DFT results

Q: What does PET-MAD-S 1.6 (machine-learned potential) give for BaMgF2 in R-3m (remark: without LO-TO splitting)?
A: The maximum zone-center phonon frequency (no LO-TO splitting) is 409 1/cm.

Task: estimate the HISS result for Mn4Pd3Ni in P4/mmm.
Answer: calculated bandgap 0.00 eV

Q: What does HSE06 give for Pd4Se in P-421c?
A: The lowest optical phonon frequency at Γ (imaginary shown as negative) is 65.91 1/cm.

Task: estimate the r2SCAN result for nickel disilicide in Pnnm.
Answer: cell parameter a 5.534 Å, b 5.602 Å, c-axis length 2.605 Å, density 4.723 g/cc and average nearest-neighbor distance ⟨d_NN⟩ 2.306 Å
Measurements on NiSi2 (Fm-3m) find a density of 4.8 g/cm³ (300 K).

Q: What does PBEsol give for CaYAgSe3 in Cmcm?
A: The calculated E_g^dir is 1.429 eV.

Q: What does DD-RSH-CAM+SOC give for BePbN2 in I-42d?
A: The calculated E_g^dir is 1.202 eV.

Q: What does PBEsol give for Na2MgPbSe4 in I-4 (at 1 GPa) (remark: doubtful: it relaxed to a cell whose proportions differ from the given one's by over 8%; without LO-TO splitting)?
A: The maximum zone-center phonon frequency (no LO-TO splitting) is 320 1/cm.

Task: estimate the r2SCAN result for YLu3Co4 in Cm.
Answer: density 9.370 g/cc, average nearest-neighbor distance ⟨d_NN⟩ 2.502 Å, cell parameter a 8.028 Å, b 7.589 Å, c-axis length 5.333 Å and β (conventional cell) 112.1 °

Q: What does r2SCAN give for HfTiNbPd in P4mm?
A: The basal-plane ρ_e-ph at 300 K is 21.80 uOhm cm, the e-ph resistivity at 300 K (I ∥ c) is 40.32 uOhm cm, the e-ph coupling constant is 0.581 and the conduction-electron mean free path at 300 K is 3.980 nm.

Q: What does PET-OMat-S (machine-learned potential) give for CaFeC in P4/nmm?
A: The volume per atom is 16.4 A^3/atom.

Task: estimate the r2SCAN result for HfAg2 in P4/nmm.
Answer: lowest optical phonon frequency at Γ (imaginary shown as negative) 64.86 1/cm

Q: What does SevenNet-0 (machine-learned potential) give for TaAsS in P21/c (remark: doubtful: it relaxed to a cell whose proportions differ from the given one's by over 8%)?
A: The B_0 is 109 GPa.

Q: What does r2SCAN give for Cs2LiWF6 in Fm-3m?
A: The density is 5.915 g/cc, the average nearest-neighbor distance ⟨d_NN⟩ is 2.287 Å, the cell parameter a is 8.621 Å and the average of the 6 shortest interatomic distances from the Li site is 2.233 Å.

Q: What does HSE06+D3 give for GeF4 in I-43m (at 1 GPa) (remark: without LO-TO splitting)?
A: The maximum zone-center phonon frequency (no LO-TO splitting) is 759 1/cm.

Task: estimate the HSE06 result for AgAuZnGeSe4 in I-4.
Answer: formation energy from the elements -0.37 eV/atom

Task: estimate the r2SCAN result for gamma-titanium aluminide in P4/mmm.
Answer: density of electronic states g(E) within roughly 0.2 eV on either side of the Fermi level 0.793 states/eV per atom, average v_F 4.092 10⁵ m/s, G_VRH 77.16 GPa, Hill-averaged Young's modulus 191.1 GPa, single-crystal elastic constant C11 212.1 GPa and single-crystal elastic constant C12 65.37 GPa
Experimentally, TiAl (γ, P4/mmm) has a shear modulus of 75.7 GPa (298 K) and a Young's modulus of 175 GPa.

Task: estimate the evGW@r2SCAN result for KIrS2 in R3m (+1.5% strain applied along the [0001] axis).
Answer: calculated E_g^dir 2.407 eV

Task: estimate the PET-OMat-S (machine-learned potential) result for TaTi2W3C3 in P3m1.
Answer: G_VRH 110.6 GPa, Hill-averaged Young's modulus 286.3 GPa, single-crystal elastic constant C11 422.6 GPa, single-crystal elastic constant C12 120.7 GPa, single-crystal elastic constant C13 147.8 GPa and single-crystal elastic constant C33 411.4 GPa

Q: What does HSE06 give for SnGe3Se8 in P-4?
A: The calculated bandgap is 2.31 eV.

Task: estimate the PBEsol result for Cd2CuZnO4 in P-42m (remark: doubtful: the cell and its end members may not have kept one structure).
Answer: energy relative to the composition-weighted average of Cd3ZnO4 and Cu3ZnO4 in their P-43m forms 42.72 meV atom⁻¹

Q: What does M05 give for Sr2BN2Br in R-3m?
A: The calculated E_g^dir is 5.347 eV.

Q: What does r2SCAN give for Nb2TiAlC2 in P63mc?
A: The resistivity ρ at 300 K is 26.8 uOhm cm.

Q: What does PBEsol give for SrIn5 in P6/mmm (+1.12% shear, axes [11-20] and [0001])?
A: The density of electronic states g(E) within roughly 0.2 eV on either side of the Fermi level is 0.485 states/eV per atom, the elastic strain energy is 0.180 meV atom⁻¹ and the shear stress is 0.195 GPa.

Q: What does r2SCAN+rVV10 give for HfPt3S8 in P-3m1?
A: The volume per atom is 19.6 A^3/atom.